| Formula | Space group | Theory | Result |
|---|---|---|---|
| Li2BeGeS4 | I-4 | r2SCAN | modulus of elasticity in shear 27.0 GPa; Young's modulus of elasticity 68.9 GPa; transverse contraction ratio 0.28; mass per unit volume 2.53 g/cm^3; incompressibility K 51.6 GPa; universal elastic anisotropy (A_U) 1.3 |
| YRh₄Al₈ | I4/mmm, tetragonal | r2SCAN | interband ε_2 at 0.5 eV 122; interband ε_2 at 0.75 eV 69; interband ε_2 at 1 eV 41; interband ε_2 at 1.25 eV 25; interband ε_2 at 1.5 eV 19; interband ε_2 at 2 eV 9.3 |
| Ag₅(AsO₄)F₂ | Amm2, orthorhombic | r2SCAN | number of 2p electrons per oxygen atom in filled states 5.0; mean energy of the filled oxygen 2p states measured from the valence band edge -3.95 eV; number of 2p electrons per fluorine atom in filled states 5.7; mean energy of the filled fluorine 2p states measured from the valence band edge -3.96 eV |
| TlPuO₃(SeO₃) | P1, triclinic | r²SCAN+U | nearest-neighbour bond length d(Se–O) 1.71 angstrom; nearest-neighbour bond length d(Pu–O) 1.77 angstrom; nearest-neighbour bond length d(Tl–O) 2.57 angstrom |